the V9Ir (010) surface in #12 (slab thickness = 6.3 Å) was studied in r2SCAN, where its electron work function equals 4.86 eV.
Within HSE06, the (10-10) surface of Zr6SiSb2 in P-62m (13.0 Å film) is found to have an electron work function of 3.76 eV.
Within HSE12, a neutral Se monovacancy (V(Se)) (site 1 of 5) in a sheet of NbMo2SSe5 (27-atom supercell) (remark: doubtful) is found to have an electron work function of 5.66 eV.
Within r2SCAN, a (100)-oriented slab of Pt2AgZn2 (thickness: approx. 7 Å, indexing: ordered cell, substitution: Pd for outermost Pt) is found to have an electron work function of 4.43 eV.
Within HSE06, the Mg4GaSn5 (101) surface in #123 (slab thickness = 9.9 Å) is found to have an electron work function of 3.77 eV.
The (100) surface of Y2CuSe in Cmcm (11.6 Å film) was studied in vdW-DF3-opt1, where its electron work function equals 3.10 eV.
the RhPd2In6 (11-20) surface in #164 (slab thickness = 8.9 Å) was studied in PBEsol, where its electron work function equals 4.30 eV.
Within r2SCAN, the (10-10) surface of TiNbGe in P-62m (11.9 Å film) is found to have an electron work function of 4.13 eV.
Within optB88-vdW, the ZrTiN2 (010) surface in #12 (slab thickness = 7.8 Å) is found to have an electron work function of 3.41 eV.
Within HSE06, the LaPdPb (10-10) surface in #189 (slab thickness = 6.7 Å) is found to have an electron work function of 2.90 eV.
the Zr4NbZn5 (110) surface in #123 (slab thickness = 4.8 Å) was studied in PBEsol, where its electron work function equals 4.37 eV.
the Ca3AuIn3Ge2 (10-10) surface in #189 (slab thickness = 19.0 Å) was studied in vdW-DF2, where its electron work function equals 3.50 eV.
Within PBEsol, the LaRhSi (001) surface in #198 (slab thickness = 12.7 Å) is found to have an electron work function of 3.28 eV.
Within PBEsol, the MnCo8 (001) surface in #139 (slab thickness = 5.2 Å) is found to have an electron work function of 4.73 eV.
A W atom occupying a Nb lattice site (W(Nb)) in a sheet of Nb3Br8 (1 out of 9) was studied in r2SCAN+SOC, where its electron work function equals 4.52 eV.
Within r2SCAN, the MgPdGa (100) surface in #107 (slab thickness = 4.9 Å) is found to have an electron work function of 4.05 eV.
the HfAu4Ga (100) surface in #65 (slab thickness = 4.9 Å) was studied in HSE06, where its electron work function equals 4.70 eV.
the La2PtCuGe4 (010) surface in #38 (slab thickness = 10.9 Å) was studied in N12, where its electron work function equals 3.39 eV.
Within HSE06, the Mg4Zr5 (100) surface in #139 (slab thickness = 9.4 Å) is found to have an electron work function of 3.32 eV.
Within r2SCAN, the BaLa2Co (11-20) surface in #160 (slab thickness = 4.1 Å) is found to have an electron work function of 2.62 eV.
Within HISS, the MnPdS2 (10-10) surface in #166 (slab thickness = 4.5 Å) (remark: doubtful: this k-mesh is coarse for a metal) is found to have an electron work function of 4.99 eV.
Within PBEsol, the Zr2RhAu6 (001) surface in #12 (slab thickness = 18.7 Å) is found to have an electron work function of 4.68 eV.
Within r2SCAN+D3(BJ), the Ag7Al3 (110) surface in #25 (slab thickness = 4.7 Å) is found to have an electron work function of 4.40 eV.
the Au2GeBi2 (001) surface in #2 (slab thickness = 9.0 Å) was studied in LDA (remark: doubtful), where its electron work function equals 4.08 eV.